First-principles data

At the PBEsol level, a neutral Nb monovacancy in Nb₄BaLi₃O₁₂ in Im3̄ (40-atom simulation cell, with respect to the elemental phases) shows an E_form of 12.1 eV.

According to r²SCAN+D3(BJ), a neutral Au monovacancy in AgAuK₂O₄ in Amm2 (32-atom simulation cell, with respect to the elemental phases) (remark: doubtful: it relaxed to a cell whose proportions differ from the given one's by over 8%) has an E_form of 4.6 eV.

According to HSE06, a neutral Al monovacancy (site 2 of 2) in Al₂AsSb in Pmc2₁ (64-atom simulation cell, with respect to the elemental phases) (remark: doubtful: it includes the strain energy of another functional's geometry) has an E_form of 3.7 eV.

According to r2SCAN, a neutral Si monovacancy (8-fold site) in Pd₆BaSi₄ in P6̄m2 (33-atom simulation cell, with respect to the elemental phases) has an E_form of 1.0 eV.

According to rVV10, a neutral Se monovacancy (site 1 of 3) in GaInSeTe in P3m1 (36-atom simulation cell, with respect to the elemental phases) has an E_form of 2.2 eV.

At the PBEsol level, neutral antisite Cu on the Mg sublattice (next to 12 Cu, 1 In and 3 Mg) in InCu₈Mg₃ in Cm (36-atom simulation cell, with respect to the elemental phases) shows an E_form of 1.0 eV.

At the vdW-DF2 level, a neutral Xe interstitial defect in Ga₄AuSr₂Ge₃ in P4̄m2 (40-atom simulation cell, with respect to the elemental phases) (remark: doubtful: it includes the strain energy of another functional's geometry) shows an E_form of 7.1 eV.

At the optPBE-vdW level, a neutral Y vacancy in Y3AgAl3Ge2 in P31m (27-atom cell, from the pure elements) (remark: doubtful: it includes the strain energy of another functional's geometry) shows an E_form of 2.3 eV.

At the r2SCAN level, neutral antisite Mn on the Ag sublattice (4-fold site) in MnAg₂Cl₅ in P1 (32-atom simulation cell, with respect to the elemental phases) (remark: doubtful: it includes the strain energy of another functional's geometry) shows an E_form of -2.7 eV.

According to MACE-MPA-0 (machine-learned potential), a neutral S monovacancy (next to 1 Hf and 2 Re) in Re₃HfS₄Te₄ in R3m (24-atom simulation cell, with respect to the elemental phases) has an E_form of 2.7 eV.

At the MACE-MPA-0 (machine-learned potential) level, neutral interstitial Al in Al₇GaAs₄Sb₄ in R3 (32-atom simulation cell, with respect to the elemental phases) shows an E_form of 1.1 eV.

According to r²SCAN+rVV10, a neutral O monovacancy in CoK₅SeO₂ in P4/mmm (36-atom simulation cell, with respect to the elemental phases) has an E_form of 6.2 eV.

At the r²SCAN-L level, a neutral K vacancy in K3WS4 in I-43m (32-atom cell, from the pure elements) (remark: doubtful: it includes the strain energy of another functional's geometry) shows an E_form of 1.0 eV.

According to LDA, a neutral Sb vacancy (site 2 of 3) in Ga3AlAsSb3 in P1 (32-atom cell, from the pure elements) (remark: doubtful: it includes the strain energy of another functional's geometry) has an E_form of 3.2 eV.

According to r²SCAN+rVV10, a neutral Hf monovacancy (8-fold site) in Hf₂STe₃ in C2/m (36-atom simulation cell, with respect to the elemental phases) (remark: doubtful: it includes the strain energy of another functional's geometry) has an E_form of 5.3 eV.

According to r²SCAN+rVV10, neutral antisite Mn on the vanadium sublattice in Mn₃V₂Ta in P4/mmm (24-atom simulation cell, with respect to the elemental phases) (remark: doubtful: the cells may be in different spin or electronic states, so their differences needn't come from the stated change) has an E_form of 1.0 eV.

At the HSE06 level, neutral antisite Pd on the Ni sublattice (6-fold site) in Ni₅PdSe₈ in I4̄m2 (28-atom simulation cell, with respect to the elemental phases) (remark: doubtful: it includes the strain energy of another functional's geometry) shows an E_form of 0.1 eV.

At the r²SCAN+rVV10 level, a neutral Li interstitial in PbVAsO6 in P312 (27-atom cell, from the pure elements) shows an E_form of -2.7 eV.

At the HSE06 level, neutral antisite Ca on the As sublattice in Ni₂YCaAs₂ in P6₃/mmc (36-atom simulation cell, with respect to the elemental phases) (remark: doubtful: it includes the strain energy of another functional's geometry) shows an E_form of 4.6 eV.

According to r2SCAN, a neutral As interstitial in Ga4AsSb3 in P-4m2 (32-atom cell, from the pure elements) has an E_form of 2.9 eV.

At the r2SCAN level, a neutral Y monovacancy (next to 3 Ge and 3 Te) in Y₆Ge₂BiTe₃ in C2/m (36-atom simulation cell, with respect to the elemental phases) shows an E_form of 4.1 eV.

According to LDA, a neutral Cu monovacancy (next to 8 Al and 2 Ir) in Al₈Cu₂IrRu in P422 (48-atom simulation cell, with respect to the elemental phases) (remark: doubtful: it includes the strain energy of another functional's geometry) has an E_form of 1.2 eV.

At the PBEsol level, a neutral C interstitial defect in Cu₈Pt in I4/mmm (Cu-rich limit, 27-atom supercell) shows an E_form of 2.7 eV.

At the r2SCAN level, neutral interstitial C in dititanium carbide (Ti₂C) in Fd3̄m (Ti-rich limit, 24-atom supercell) shows an E_form of 0.1 eV.